Simulation summary

Ti at the Σ9 (114)[1$\bar{1}$0] symmetric tilt boundary in body-centred cubic Mo (GB solute coverage = 1.19 atoms nm⁻²) was studied in PBEsol (remark: the same calculation in r2SCAN missed its lab check), where its segregation energy at the most favorable segregation site, referenced to the lowest-energy bulk Mo site (negative means segregation is favorable) equals -0.20 eV.
An O atom (neighbours Ga at 1.89 Å (which has 4 O), Ga at 1.91 Å (4 O), In at 2.40 Å (5 O)) in amorphous In-Ga oxide (In:Ga = 1:1) (defect-free, quenched sample 1, rearranged to a lower form, 1 eV broadening, energy scale calibrated to ZnO's measured peak) was studied in LAK with a full core hole on r²SCAN geometries (remark: not checked against measurements; a learned potential made the glass), where its σ$_{peak}$ (O K-edge absorption, 1st of 3 peaks) equals 1.01 Mb, its σ$_{peak}$ (O K-edge, 2nd of 3 peaks) equals 0.75 Mb and its maximum cross-section of the 3rd of 3 peaks in the O K-edge absorption spectrum equals 0.81 Mb.
the gas-phase reaction Sc(Me-amd)3 → ScH(Me-amd)2 + CH3NC(CH3)NCH2 (Me-amd: N,N'-dimethylacetamidinate) was studied in RPBE//PBE0-D3(BJ) (remark: not checked against measurements), where its reaction enthalpy Δ$_{r}$H at T = 298 K equals 250.4 kJ mol⁻¹.
Within CCSD(T)//PBE0-D3(BJ), the gas-phase reaction SnCl4(NH2Me) → SnCl4 + MeNH2 (remark: not checked against measurements) is found to have a BDE at 298 K of 76.2 kJ mol⁻¹.
Within HSE06, Mg$_{i}$ in β-gallium(III) oxide is found to have a nearest-neighbor Mg-O distance (charge state +2) of 1.91 Å.
the dissociation of adsorbed Al(CH$_{3}$)$_{2}$ClI into adsorbed Al(CH$_{3}$)$_{2}$I and Cl on the Al/Sc-terminated Al$_{3}$Sc(111) surface was studied in r²SCAN+rVV10//rev-vdW-DF2 (remark: the same calculation in rev-vdW-DF2 missed its lab check), where its E$_{TS}$ − E$_{IS}$, with the adsorbed reactant as initial state equals 0.34 eV.
Within PBEsol, F$_{i}$ diffusion in bcc tantalum (path: the lowest for long-range travel) (remark: this method missed its lab check) is found to have a lowest principal value of the elastic dipole difference, saddle point minus orientation-averaged ground state (positive = expansive) of 0.6 eV, a middle eigenvalue of ΔP = P$_{saddle}$ − ⟨P$_{ground}$ state⟩, with ⟨ ⟩ the average over orientations (positive for lattice expansion) of 2.6 eV and a ΔP$_{max}$, largest principal elastic dipole of the transition state after subtracting the orientation-averaged ground-state dipole (positive for dilatation of the crystal) of 2.6 eV.
Within HSE06 on r²SCAN geometries, a Zn atom (bonded to 4 O; 2.67 Å from the defect) at an O vacancy holding one H (charge +1; as H on metal; the missing O was bonded to 1 In, 1 Ga and 1 Zn; nearest metals Ga at 2.0 Å, In at 2.1 Å, Zn at 2.7 Å, In at 3.1 Å and Ga at 3.4 Å) in a-InGaZnO$_{4}$ cooled at a rate of 270 × 10¹² K/s (remark: such values missed their lab check; a learned potential made the glass; the sign means little, as η is near 1) is found to have a ⁶⁷Zn NMR quadrupolar coupling parameter C_Q of -28.0 MHz.
Within LDA, europium-doped HfO$_{2}$ in the polar Pca2_1 phase, Eu on 6.25% of cation sites with compensating V_O on 1.56% of O sites (stress-free, Hf$_{30}$Eu$_{2}$O$_{63}$ SQS supercell, one configuration) (remark: not checked against measurements) is found to have a lattice constant a of 5.201 Å, a unit-cell dimension along the b axis of 4.997 Å and a c of 5.031 Å.
H$_{i}$ diffusion in titanium aluminide (TiAl) (P4/mmm, #123) (tunneling neglected, direction not specified) was studied in r²SCAN + harmonic transition-state theory (remark: not checked against measurements; run without spin, though r2SCAN would give the crystal moments), where its D$_{D}$/D$_{H}$ at 100 °C equals 1.17, its D$_{D}$/D$_{H}$ at 400 °C equals 0.88 and its D$_{D}$/D$_{H}$ at 800 °C equals 0.78.
Within ωB97M-V/C-PCM//B3LYP-D4, the aqueous cleavage of the Si-Si bond of SiH(OH)-SiH2 in the ring SiH(OH)(SiH2)4 (a cluster model of amorphous silicon) by HF2⁻ (explicit solvation by 3 further H2O, 1 mol dm⁻³ etchant, by an associative mechanism) (remark: this method missed its lab check; the change with temperature is unreliable) is found to have a log10 of the reaction rate per bond in 1/s from the Eyring equation at 80 °C with 1 M etchant of 4.3.
A C atom (in C7H10HfN; bonded to 2 H, N and Hf) of the adsorbed product of the step O-Hf(C5H5)(NMe2)2* → O-Hf(C5H5)(NMeCH2)* + HNMe2 (earlier: HfCp(NMe2)3 binds at O-H and loses NMe2 as HNMe2) on α-cristobalite SiO$_{2}$(101) with 4.9 Q³ silanols/nm² (coverage = 0.61/nm2) was studied in r²SCAN on r²SCAN+rVV10 geometries (remark: the product may have lower forms), where its Bader charge on C in the ground state equals 0.00 e, its Bader charge on C in the core-hole state, including the charge of the hole equals -0.85 e and its increase in the adsorbate's Bader electron population with the core hole (an overestimate of the charge transfer) equals 0.13.
Within B3LYP-D4/C-PCM, the second intermediate in the aqueous cleavage of the Si-Si bond of SiH2(OH)-SiF3 (a cluster model of silicon) by HF2⁻ (3 further explicit waters, etchant at 1 mol/L, associative path; at this point: with the bond broken and a new group on the center) is found to have a length of the Si–Si bond to the leaving group of 5.418 Å, an internuclear separation R(Si–F) of the new bond of 1.628 Å and an angle between the newly bound group and the leaving group at the reaction center of 45 °.
Within PBEsol, Gd/Ta co-substituted Pca2₁ HfO$_{2}$ (Gd on 12.5% of cation sites, Ta on 12.5% of cation sites) (all stresses relaxed to zero, one SQS model Hf$_{24}$Gd$_{4}$Ta$_{4}$O$_{64}$, homogeneous (not domain-wall) switching with polar and spacer layers swapped) (remark: not checked against measurements) is found to have an energy offset of the reversed-polarization state from the starting state, without dopant migration of -8.3 meV per formula unit and a spontaneous polarization P$_{s}$ (half the switched charge along c) of 52.9 μC/cm2.
Within PBEsol (partly with r²SCAN force constants) + T-matrix and Boltzmann transport, Mg$_{i}$ in zinc-blende GeSi (ordered structure, +2 charge state, defect concentration 1×10²⁰ cm⁻³, electron-phonon scattering neglected) (remark: the same calculation in r2SCAN missed its lab check on dopants that give free carriers; the real, disordered material conducts heat much less well) is found to have a κ$_{L}$ at 200 K of 110 W/m·K, a κ$_{L}$ at 400 K of 56.7 W/m·K and a κ$_{L}$ at 600 K of 38.3 W/m·K.
Within r2SCAN, Cu$_{i}$ in zeta-niobium(V) oxide is found to have a nearest-neighbor Cu-O distance (charge state +5) of 1.85 Å, a nearest-neighbor Cu-O distance (charge state +4) of 1.84 Å, a nearest-neighbor Cu-O distance (charge state +3) of 1.91 Å, a nearest-neighbor Cu-O distance (charge state +2) of 1.89 Å and a nearest-neighbor Cu-O distance (charge state +1) of 1.88 Å.
An F atom (bonded to Ge of the surface; F-surface Ge 1.77 Å) of reacted XeF2 (split into Xe (with no bond to the surface) and 2 × F (on Ge)) on bare Ge(100), with buckled dimers (p(2×2)) (coverage 0.78 per nm²) was studied in PBEsol ΔSCF on r²SCAN+rVV10 geometries (remark: its lab check passed, but had no case like this; other products may be lower), where its F 1s binding energy (referenced to the vacuum level of the adsorbate-free surface, calibrated to one measured line) equals 688.49 eV.
An O atom (bonded to 2 In and 2 Zn; 2.71 Å from the defect) at interstitial H (charge -1; as H on metal; nearest metals Zn at 1.6 Å, Zn at 1.7 Å, In at 3.0 Å, Zn at 3.3 Å and In at 3.4 Å) in amorphous In-Zn oxide (In:Zn = 2:1) was studied in r2SCAN (remark: such values missed their lab check; a learned potential made the glass; usually not the lowest form at this charge), where its ¹⁷O quadrupole coupling constant (C_Q) equals 1.20 MHz and its asymmetry parameter η of the electric field gradient tensor equals 0.27.
Cl$_{2}$/β-Si$_{3}$N$_{4}$(0001) with 6.0 OH and 6.0 NH per nm² (associative (non-dissociative) adsorption at 0.67 nm⁻²) was studied in ωB97M-V//r²SCAN+rVV10 (remark: not checked against measurements; the surface is metastable, as it has a lower form), where its E$_{ad}$ (negative values indicate attraction to the surface) equals -0.36 eV.
Within r²SCAN+rVV10//rev-vdW-DF2, atomic O adsorbed on Si-terminated PtSi(011) (axes b < a < c) (A = 1.58 nm²) (remark: not checked against measurements) is found to have an E$_{f}$ per adsorbate at 0.6 nm⁻² (average, referenced to O$_{2}$(g)) of -2.82 eV.
Within r²SCAN+rVV10//rev-vdW-DF2, SiF$_{2}$/t-MoSi$_{2}$(112) (Si-terminated) (remark: the same calculation in rev-vdW-DF2 missed its lab check on binding energies) is found to have a Gibbs free energy change on adsorption (harmonic) at 200 °C and 10 Pa of -0.92 eV, a Gibbs free energy change on adsorption (harmonic) at 300 °C and 10 Pa of -0.66 eV and a Gibbs free energy change on adsorption (harmonic) at 400 °C and 10 Pa of -0.40 eV.
the gas-phase dissociative ionization e⁻ + Ti(NEtMe)2 → Ti(NEtMe)⁺ (rearranged) + NEtMe + 2 e⁻ was studied in B2GP-PLYP-D3(BJ)//ωB97X-D3(BJ) (remark: not checked against measurements), where its thermochemical threshold at 0 K equals 9.24 eV.
an extra Cu atom in borophosphosilicate glass with three B and two P to 14 Si (charge 0, mean over cells' lowest sites) was studied in r2SCAN (remark: this method missed its lab check; the glass is a bond-switching model), where its d$_{min}$(Cu–X), X = any neighbouring atom equals 1.89 Å.
an interstitial N2 molecule in amorphous Ga-Zn oxide (Ga:Zn = 5:1) (at a site beside a void where it rests at charge 0 as an N2 molecule, with N bonded to no metal, and N bonded to no metal, Fermi level at the conduction band minimum, against N2 gas) was studied in HSE06 (remark: a learned potential made the glass; not checked against measurements; without dispersion; one site in one model), where its defect formation energy, q = 0 equals 0.88 eV.